Simulation summary

r²SCAN on HSE06 geometries predicts that Lu on Hf's site next to interstitial Cu in monoclinic HfO2 (space group P21/c) (charge +1, spin 1/2, about C1 symmetry, nucleus: O with 1 Cu at 1.91 Å, 2 Hf at 2.11 to 2.18 Å and 1 Lu at 2.25 Å, 1.91 Å from the atom with the most spin) (remark: in a test radical the isotropic part was over 25% off the all-electron value) has an isotropic ¹⁷O HFCC of -43.1 MHz and a uniaxial hyperfine constant b of the oxygen-17 nucleus (A∥ = a + 2b) of -18.5 MHz.

r²SCAN+rVV10 predicts that the reaction O-SiHCl2* + OH → O-SiCl2(OH)* + H (ligand's substitution by a radical; following O-H* + SiHCl3 → O-SiHCl2* + HCl; the grafted Si is bonded to one O of the surface) on α-cristobalite SiO$_{2}$(101) slab with 4.9 single Si–OH groups per square nanometer of surface (1.63 nm² cell) has a calculated thin-slab band gap with surface states for the starting surface of 6.71 eV and a calculated E$_{gap}$ (thin slab, incl. surface states, after reaction, any gas product removed) of 6.67 eV.

DFT-HSE06 gives O_i near the a-ZrO$_{2}$/a-Al$_{2}$O$_{3}$ interface (4.4 Å into the amorphous ZrO2 from interface 2, bonded to 2 O + 1 Zr at charge +2, bonded to 3 Zr at charge -2) (remark: one site in one model; includes a wider rearrangement of the stack; the defect moves or rebonds away from this site; its depth differs with its charge; this method missed its lab check) a 0/-2 trap level above the valence band edge of amorphous ZrO$_{2}$ of 1.81 eV, an energy from the 0/-2 transition level up to the amorphous ZrO$_{2}$ CBM of 3.25 eV, a 0/-2 trap level above the valence band edge of amorphous Al$_{2}$O$_{3}$ of 1.43 eV and an energy from the 0/-2 transition level up to the amorphous Al$_{2}$O$_{3}$ CBM of 4.01 eV.

r²SCAN+rVV10//rev-vdW-DF2 predicts that CHCCHCC on Al/Ru-terminated RuAl(110) (remark: the same calculation in rev-vdW-DF2 missed its lab check; the slab's lower magnetic state isn't used) has an E$_{f}$ (vs. CH$_{4}$(g), H$_{2}$(g)) of 6.29 eV.

rev-vdW-DF2 gives the band of the Hf-N stretch of N bonded to two C and Hf (mixed with the rock of CH3 bonded to C; skeletal bend at N bonded to two C and Hf; one mode per cell) at the reacting site after the step Si-H* + Hf(NEt2)4 → Si-Hf(NEt2)3* + HNEt2 on (2×1)-reconstructed Si(100) surface with each dimer atom capped by a single H (1.2 nm² cell) (remark: the product may have lower forms) a mean bond distance of the stretching bonds of 2.020 Å.

DFT-r2SCAN gives Zn$_{2}$SnO$_{4}$ (P$_{4122}$) doped with F on 1.56% of the O sites (7.7×10²⁰ cm⁻³) (periodic array of neutral dopants, site beside 3 Zn and 1 Sn, at the undoped r2SCAN lattice, site symmetry 1, no spin-orbit coupling) (remark: not checked against measurements; another form is close in energy, and other methods may prefer it) an E$_{F}$ − E$_{C}$ (undoped host with the same number of electrons in jellium) of 0.969 eV.

HISS predicts that the Na$_{Ga}$ defect in beta-Ga$_{2}$O$_{3}$ (space group C2/m) (on the Ga site with 6 O neighbours at a mean 2.00 Å, net spin 0 μB at charge 0 and 1 μB at charge -1) has a configuration-coordinate difference ΔQ between the q = 0 and q = -1 equilibrium geometries of 5.86 amu^½ Å and a maximum atomic displacement between charge states 0 and -1 of 0.81 Å.

PBEsol ΔSCF on r²SCAN+rVV10 geometries predicts that a C atom (in C6H15O3Ti; bonded to 3 H and C; one of 4 alike) of the adsorbed product of the step O-Ti(OiPr)3* + H2O → O-Ti(OH)(OiPr)2* + iPrOH (earlier: Ti(OiPr)4 binds at O-H and loses OiPr as iPrOH) on OH-terminated amorphous InGaZnO$_{4}$ (6.9 OH nm⁻²) (coverage 0.86 per nm²) (remark: not checked against measurements; one small patch, and a learned potential made the glass; the surface is metastable, as it has a lower form; the product may have lower forms) has a core-level C 1s binding-energy shift (relative to C bonded to 3 H and C in gaseous Ti(OiPr)4) of -0.43 eV.

DFT-r2SCAN gives Co_Si at the (112)[1$\bar{1}$0] symmetric tilt grain boundary in C11b WSi$_{2}$ (substituting on the most open Si site, one solute atom per 0.82 nm²) (remark: not checked against measurements) an impurity segregation energy with respect to a substitutional lattice site in bulk WSi$_{2}$ (negative if bound) of -0.37 eV.

r²SCAN+rVV10//rev-vdW-DF2 gives the reaction Si$_{2}$H$_{6}$* + I* → SiH$_{3}$SiH$_{2}$* + HI* on Mo/Si-terminated tetragonal MoSi$_{2}$(110) (remark: the same calculation in rev-vdW-DF2 missed its lab check; an adsorbate has partly split) an E$_{TS}$ − E$_{IS}$, with the reactants adsorbed separately as the initial state of 1.22 eV.

ωB97M-V//ωB97X-D3(BJ) predicts that the product complex of the gas-phase ligand exchange TiCpCl3 + Zn(C2H5)2 → Ti(C2H5)CpCl2 + Zn(C2H5)Cl (singlet) (remark: not checked against measurements) has a relative enthalpy ΔH at 298 K (isolated reactants taken as zero) of -62.9 kJ mol⁻¹.

DFT-PBEsol predicts that F at the coincidence interface of Ir(111) with β-Si3N4(0001) (one solute atom per 1.60 nm², matched at 25:3 surface cells, rotated by 30°, Si3N4 strained by 3.2% and 3.2%) (remark: the same calculation in r2SCAN missed its lab check; an idealized interface, with no sites tried inside the Si3N4; the fracture surfaces are metastable) has a change in ideal work of separation per segregant atom, Rice-Wang thermodynamic model, segregant on the Ir fracture surface (negative if embrittling) of 0.12 eV.

r²SCAN+rVV10//rev-vdW-DF2 gives Al(CH$_{3}$) overlayer on Rh(100) (1.16 nm² cell) (remark: not checked against measurements) a mean energy of formation per adsorbate from Al(s), CH$_{4}$(g) and H$_{2}$(g) at 0.9 per nm² of -1.86 eV, a mean energy of formation per adsorbate from Al(s), CH$_{4}$(g) and H$_{2}$(g) at 6.9 per nm² of -2.07 eV, a mean energy of formation per adsorbate from Al(s), CH$_{4}$(g) and H$_{2}$(g) at 8.6 per nm² of -1.92 eV and a mean energy of formation per adsorbate from Al(s), CH$_{4}$(g) and H$_{2}$(g) at 10.3 per nm² of -1.68 eV.

DFT-r2SCAN gives B_Ru substitutional defect in amorphous Ru$_{37}$Ta$_{37}$N$_{26}$ (mean over sites) (remark: not checked against measurements; a learned potential made the glass; only 1 site gave a value; sites were chosen for an easy hop of the host's atom) an E$_{bind}$ to an adjacent Ru vacancy (> 0 for attraction) of 0.53 eV and a ΔE$_{a}$ vs Ru self-diffusion, vacancy hop (barrier difference − binding) of -0.97 eV.

harmonic transition-state theory on r²SCAN+rVV10//rev-vdW-DF2 gives Ta(CH$_{3}$)$_{2}$(NH$_{2}$)Cl$_{2}$* → Ta(CH$_{3}$)(NH$_{2}$)Cl$_{2}$* + CH$_{3}$* on the N-terminated ε-TaN(10$\bar{1}$1) surface (remark: the same calculation in rev-vdW-DF2 missed its lab check on barriers) a log10 of the reverse rate constant in s⁻¹ at 300 °C, per site at unit coverages of 2.5.

HISS predicts that an O dangling bond (backed by one Si) with added H near the interface of amorphous SiO2 on monolayer MoS2 (1.5 Å into the amorphous SiO2 from interface 1) (remark: one site in one model; a lower structure may be missing; the same calculation in HSE06 missed its lab check) has a passivation energy with atoms taken from or released to H$_{2}$ molecules, E$_{F}$ at mid-gap of 1L MoS$_{2}$ (negative exothermic) of -2.38 eV.

HISS predicts that C on N's site with added H near the interface of Si3N4 on the polar faces of GaN (3.9 Å into the GaN from interface 1, the Ga face, (0001), of GaN against Si3N4) (remark: one site in one model; shallow levels aren't counted) has a charge state stable throughout the band gap of GaN of 0.00 e.

PBEsol on r²SCAN geometries predicts that interstitial vanadium diffusion in orthorhombic RhSi (space group Pnma) (axes b < a < c) (remark: not checked against measurements) has an activation energy for migration in the [010] direction of 0.75 eV, a migration barrier within the (100) plane of 0.85 eV, a 3D migration barrier of 1.22 eV and a solution energy at the highest saddle point, relative to bulk V of 4.10 eV.

r²SCAN+rVV10 on rescaled rev-vdW-DF2 geometries predicts that S substituting for one Al atom at a depth of 5.7 Å in Al-terminated NiAl(100) (remark: the same calculation in rev-vdW-DF2 missed its lab check on pure metals; the clean slab may be magnetic) has a reaction energy for substituting S for Al, consuming H$_{2}$S(g) and releasing H$_{2}$(g) and Al(s) of 2.91 eV.

HSE06 on r²SCAN+rVV10 geometries predicts that single-layer NbOI$_{2}$-type TaOClI in which Cl and I occupy alternate bridge sites and each short metal pair straddles a bridging Cl (relaxed from a polar start) (remark: not checked against measurements; it has no polar well) has a calculated band gap of 1.8 eV.

DFT-r2SCAN gives wurtzite AlN with 25% Sr and 25% Ge on the cation sublattice (stress-free, one quasi-random Al24Sr12Ge12N48 cell) (remark: the same calculation in r2SCAN+rVV10 missed its lab check) a kt2 (electromechanical coupling) of 1.3 %.

LAK on r²SCAN geometries gives an O atom (bonded to 3 In; 3.38 Å from the defect) at interstitial H (charge -1; as a hydroxyl; nearest metals In at 2.1 Å, In at 2.4 Å, In at 2.4 Å, In at 2.7 Å and In at 2.8 Å) in amorphous In-Ga-O with In:Ga = 2:1 (remark: such values missed their lab check; a learned potential made the glass; the structure isn't a minimum in HSE06; it may ionize in a larger cell; metals trap two of the electrons, and in HSE06 such forms are almost never as stable as charge +1) a ¹⁷O QCC (C_Q) of 4.09 MHz.

DFT-PBEsol predicts that adsorbed atomic Si on the (0001) surface of Ru (space group P63/mmc) (unreconstructed, with the A step (close-packed, with a square microfacet), on the vicinal (01-19) surface with terraces 10.5 Å wide on average, between A and B steps in turn, one Si per 8.1 Å of step, with Si in the terrace's middle, in an hcp hollow, bonded to 3 Ru of the terrace) (remark: converged only to about 0.04 eV) has a work function change relative to the clean surface of -0.03 eV.

ωB97M-V/SMD//B3LYP-D4 with 12 explicit outer waters predicts that the reaction [Ce(C$_{3}$H$_{3}$O$_{4}$)(OH)(H$_{2}$O)$_{6}$]²⁺ + C$_{3}$H$_{2}$O$_{4}$²⁻ ⇌ [Ce(C$_{3}$H$_{2}$O$_{4}$)$_{2}$(H$_{2}$O)$_{4}$] + 3 H$_{2}$O in aqueous solution (ligand, in any protonation state: malonate) (remark: this method missed its lab check; the method's mean absolute error on like measurements is 2.5 log units) has a base-10 logarithm of the binding constant K at 25 °C of 10.0 and a standard reaction Gibbs energy at 25 °C of -57.3 kJ mol⁻¹.